First-principles data

Within r2SCAN, BaAg₂GaAl (Imm2) is found to have an E_f of -0.3 eV atom⁻¹.

Ti₃GaN (Pm-3m) was studied in r2SCAN, where its absorption cross section per particle volume (C_abs/V) for a small sphere immersed in water, 400 to 700 nm equals 10 μm²/μm³ and its absorption cross section per particle volume (C_abs/V) for a small sphere immersed in water, 700 to 1350 nm equals 5.6 μm²/μm³.

TaW₃B₄ (Pmm2) was studied in r2SCAN, where its mean imaginary part of the interband dielectric function from 800 to 2500 nm equals 44.

NiAg₂Au₈ (C2/m) was studied in r2SCAN, where its D(E_F) equals 0.37 per eV per atom.

Within HSE06, LiEuF3 (Pm-3m) is found to have a computed minimum direct band gap of 3.53 eV.

Sr₂Au₄ZnSi₃ (P-4m2) was studied in r2SCAN, where its width of the hyperbolic frequency range equals 0.00 eV and its mean imaginary part of the interband dielectric function from 800 to 2500 nm equals 24.

Within r2SCAN, Ba₂MgIn₂ (C2/m) is found to have an elastic stiffness constant C11 of 41.9 GPa, an elastic stiffness constant C12 of 18.5 GPa, an elastic stiffness constant C13 of 15.3 GPa, an elastic stiffness constant C22 of 49.7 GPa, an elastic stiffness constant C23 of 11.1 GPa and an elastic stiffness constant C33 of 50.4 GPa.

Cu3Ag4 (I4/mmm) was studied in r2SCAN, where its Im ε_inter at ħω = 0.5 eV equals 9.2, its Im ε_inter at ħω = 0.75 eV equals 3.6, its Im ε_inter at ħω = 1 eV equals 6.7, its Im ε_inter at ħω = 1.25 eV equals 4.3, its Im ε_inter at ħω = 1.5 eV equals 1.9 and its Im ε_inter at ħω = 2 eV equals 2.9.

Pd₃Au₂Zn (Cmmm) was studied in r2SCAN, where its avg. Bader vol. (Pd) equals 15.6 Å^3, its avg. Bader vol. (Au) equals 17.7 Å^3 and its avg. Bader vol. (Zn) equals 11.0 Å^3.

ScRuCuZn (Pmmm) was studied in r2SCAN, where its E_f equals -0.3 eV atom⁻¹.

Sc₂MgHfP₄ (P2/m) was studied in r2SCAN, where its Im ε_inter at ħω = 3 eV equals 11 and its Im ε_inter at ħω = 5 eV equals 9.6.

Within r2SCAN, Au5In6 (C2/m) is found to have a resistivity–mean free path product along the worst axis of 16.8 ×10⁻¹⁶ Ω m².